{"formula": "a-InGaZnO (In:Ga:Zn = 2:1:2)", "case": "metal atom (of those within 4 Å) whose 1s level changes most at interstitial H (charge +1)", "xc": "HSE06 on r2SCAN geometries", "remark": "such values missed their lab check; a learned potential made the glass; some sites aren't minima in HSE06; some sites include a lasting rearrangement of the glass", "size of the quadrupole coupling C_Q of ⁶⁷Zn (mean over 14 sites where that is Zn) [MHz]": 22.4, "size of the quadrupole coupling C_Q of ⁶⁷Zn (lowest of 14 sites where that is Zn) [MHz]": 12.1, "size of the quadrupole coupling C_Q of ⁶⁷Zn (highest of 14 sites where that is Zn) [MHz]": 31.0, "scatter (1σ) of the size of the quadrupole coupling C_Q of ⁶⁷Zn (over 14 sites where that is Zn) [MHz]": 5.8}